DFT results

We ran r2SCAN+rVV10 on AsCdP (I2$_{1}$2$_{1}$2$_{1}$) and found that its elongation ratio of the Wulff shape is 1.06, its Wulff shape flatness is 1.05, its fractional area of the dominant set of symmetry-equivalent faces on the Wulff polyhedron is 51 %, its area-weighted mean surface energy from the Wulff construction is 0.73 J m-2, its energy of formation for a particle 5 nanometres in size is 0.008 eV per atom and its sphericity of the equilibrium crystal shape is 0.933.
We ran r2SCAN on a (1 0 0) slab of Ga$_{11}$La$_{6}$O$_{28}$Ta (C2) and found that its surface energy is 1.43 J m-2.
When IrNi$_{5}$ (C2/m) is calculated with r2SCAN, the largest local moment is 0.91 Bohr magnetons, the magnetic polarization J is 0.83 T, the magnitude of the spin polarization at the Fermi level is 71 % and the FM stabilisation energy against the most favourable competing order is 54 meV per magnetic atom.
We ran r2SCAN+rVV10 on a (10$\bar{1}$1) slab of LiScSeTe (P3m1) and found that its surface energy is 0.53 J m-2.